First-principles data

1. SrRuSi in P4/nmm: r2SCAN ρ 4.70 g/cc, signed distance to the hull of all other phases (positive above) -17 meV/atom, cohesive energy of the solid 4.90 eV/atom, density of states at the Fermi level 0.28 per eV per atom
2. ZrK2I6 in R-3, rhombohedral: r2SCAN+rVV10 ρ 4.18 g/cc, signed distance to the hull of all other phases (positive above) 19 meV/atom, cohesive energy of the solid 3.20 eV/atom
3. MgGeTeO6 in P-31c, trigonal: r2SCAN ρ 5.49 g/cc, signed distance to the hull of all other phases (positive above) -5 meV/atom, cohesive energy of the solid 4.55 eV/atom
4. BiIrSe in P213: r2SCAN ρ 12.49 g/cc, signed distance to the hull of all other phases (positive above) -73 meV/atom, cohesive energy of the solid 4.29 eV/atom; vs measured: density = 12.82 g/cm³ (pyrite type, 298 K, ordered, X-ray density)
5. HgPdEr4 in F-43m, cubic: r2SCAN+rVV10 ρ 10.93 g/cc, signed distance to the hull of all other phases (positive above) 4 meV/atom, density of states at the Fermi level 0.73 per eV per atom
6. Hf3Ge in P4_2/n, tetragonal: r2SCAN+rVV10 ρ 12.60 g/cc, signed distance to the hull of all other phases (positive above) 22 meV/atom, cohesive energy of the solid 6.57 eV/atom, density of states at the Fermi level 0.76 per eV per atom
7. AgCuGeSe3 in Cc: r2SCAN ρ 5.66 g/cc, signed distance to the hull of all other phases (positive above) 20 meV/atom, cohesive energy of the solid 3.30 eV/atom
8. Heusler GaTiNi2: r2SCAN ρ 7.87 g/cc, signed distance to the hull of all other phases (positive above) -41 meV/atom, cohesive energy of the solid 4.76 eV/atom, density of states at the Fermi level 0.84 per eV per atom
9. hexagonal antiperovskite Ba3SbN in P6_3/mmc, hexagonal: r2SCAN+rVV10 ρ 5.59 g/cc, signed distance to the hull of all other phases (positive above) -138 meV/atom, cohesive energy of the solid 3.99 eV/atom
10. Ni2MgSi2 in Cmcm, orthorhombic: r2SCAN ρ 4.71 g/cc, signed distance to the hull of all other phases (positive above) 46 meV/atom, cohesive energy of the solid 4.47 eV/atom, density of states at the Fermi level 0.33 per eV per atom
11. Ir2Zr4N in Fd-3m, cubic: r2SCAN ρ 10.58 g/cc, signed distance to the hull of all other phases (positive above) -14 meV/atom, cohesive energy of the solid 7.16 eV/atom, density of states at the Fermi level 0.73 per eV per atom
12. MnRu6Al5 in Cmmm: r2SCAN ρ 8.33 g/cc, signed distance to the hull of all other phases (positive above) 3 meV/atom, cohesive energy of the solid 5.55 eV/atom, density of states at the Fermi level 0.67 per eV per atom
13. OsYB4 in Pbam, orthorhombic: r2SCAN+rVV10 ρ 8.79 g/cc, signed distance to the hull of all other phases (positive above) -29 meV/atom, cohesive energy of the solid 7.00 eV/atom, density of states at the Fermi level 0.14 per eV per atom
14. Rh5Ru4 in R-3m, rhombohedral: r2SCAN ρ 12.44 g/cc, signed distance to the hull of all other phases (positive above) 10 meV/atom, cohesive energy of the solid 5.82 eV/atom, density of states at the Fermi level 1.02 per eV per atom
15. GaBr in Cmcm: optB86b-vdW ρ 4.57 g/cc, signed distance to the hull of all other phases (positive above) -16 meV/atom
16. V4Mn3GdO12 in Im-3, cubic: r2SCAN ρ 5.84 g/cc, signed distance to the hull of all other phases (positive above) 23 meV/atom, cohesive energy of the solid 5.94 eV/atom, density of states at the Fermi level 0.41 per eV per atom
17. MoLa6O12 in R-3, rhombohedral: r2SCAN ρ 6.13 g/cc, signed distance to the hull of all other phases (positive above) 8 meV/atom, cohesive energy of the solid 6.77 eV/atom
18. Hf4ScN5 in R-3m, rhombohedral: r2SCAN+rVV10 ρ 12.01 g/cc, signed distance to the hull of all other phases (positive above) 22 meV/atom, cohesive energy of the solid 7.55 eV/atom, density of states at the Fermi level 0.28 per eV per atom
19. HfZnN2 in Pna2_1, orthorhombic: r2SCAN+rVV10 ρ 8.50 g/cc, signed distance to the hull of all other phases (positive above) 83 meV/atom, cohesive energy of the solid 5.65 eV/atom
20. InScTe3 in Cmc2_1, orthorhombic: optB86b-vdW ρ 5.52 g/cc, signed distance to the hull of all other phases (positive above) 23 meV/atom
21. Co5ZnSr12Si12O42 in P1, triclinic: r2SCAN+U ρ 4.02 g/cc, signed distance to the hull of all other phases (positive above) 0 meV/atom
22. Ta24Y7PrN48 in Cm, monoclinic: r2SCANh ρ 10.56 g/cc, signed distance to the hull of all other phases (positive above) 60 meV/atom
23. Y8Si7O28S in Cm, monoclinic: r2SCAN0 ρ 4.11 g/cc, signed distance to the hull of all other phases (positive above) 65 meV/atom
24. FeNiCsF6 in Imma, orthorhombic: r2SCAN+U ρ 4.30 g/cc, signed distance to the hull of all other phases (positive above) -17 meV/atom
25. ordered Hf0.8Zr0.2C in I4/m, tetragonal: PBEsol ρ 11.66 g/cc, signed distance to the hull of all other phases (positive above) 2 meV/atom, density of states at the Fermi level 0.14 per eV per atom
26. Rb2MnV2O7 in P42/mnm: r2SCAN+U ρ 3.34 g/cc, signed distance to the hull of all other phases (positive above) -13 meV/atom
27. Ti3C2N in Immm, orthorhombic: r2SCAN ρ 5.08 g/cc, signed distance to the hull of all other phases (positive above) -5 meV/atom, cohesive energy of the solid 7.01 eV/atom, density of states at the Fermi level 0.25 per eV per atom
28. FeGaAl in P4/nmm: r2SCAN ρ 6.48 g/cc, signed distance to the hull of all other phases (positive above) 86 meV/atom, cohesive energy of the solid 3.80 eV/atom, density of states at the Fermi level 0.03 per eV per atom
29. AlNi2CoSi5 in C2/c, monoclinic: r2SCAN ρ 4.87 g/cc, signed distance to the hull of all other phases (positive above) 15 meV/atom, cohesive energy of the solid 5.00 eV/atom, density of states at the Fermi level 0.20 per eV per atom
30. CuNb2 in I4/mmm, tetragonal: r2SCAN ρ 8.60 g/cc, signed distance to the hull of all other phases (positive above) 183 meV/atom, cohesive energy of the solid 5.41 eV/atom, density of states at the Fermi level 0.64 per eV per atom
31. TaSn7O16 in C2, monoclinic: r2SCANh ρ 7.35 g/cc, signed distance to the hull of all other phases (positive above) 67 meV/atom
32. Al24Ga7MnN32 in Cm, monoclinic: r2SCANh ρ 4.01 g/cc, signed distance to the hull of all other phases (positive above) 23 meV/atom